{"formula": "AlBGa2N4", "sg": "R3m, rhombohedral", "xc": "r2SCAN0+SOC", "computed band gap [eV]": 5.22}
{"formula": "O6P2Pd", "sg": "Pmna, orthorhombic", "case": "uniaxially strained by -1.5% along [100]", "xc": "PBEsol", "remark": "without LO-TO splitting", "highest zone-center phonon [cm⁻¹]": 1180}
{"formula": "In3Pd2Rh", "sg": "P-3m1, trigonal", "xc": "r²SCAN", "formation energy [eV per atom]": -0.53}
{"formula": "Hg5S2Se3", "sg": "R3m", "xc": "PET-OMat-S+D3(BJ) (machine-learned potential)", "lowest optical phonon at the zone centre (negative if imaginary) [cm⁻¹]": 18.28}
{"formula": "CoHf2N", "sg": "Cmcm, orthorhombic", "xc": "HSEsol", "volume [Å³ per atom]": 13.4}
{"formula": "S2Se2TiZr", "sg": "P-3m1, trigonal", "case": "P = 6 GPa", "xc": "r2SCAN+D3(BJ)", "remark": "without LO-TO splitting", "highest zone-center phonon [cm⁻¹]": 379}
{"formula": "InLaSe2", "sg": "R3m, rhombohedral", "xc": "PBEsol", "lowest optical phonon at the zone centre (negative if imaginary) [cm⁻¹]": 45.88}
{"formula": "Cs2N2Se", "sg": "R-3m, rhombohedral", "xc": "SCAN", "formation energy [eV per atom]": -0.78}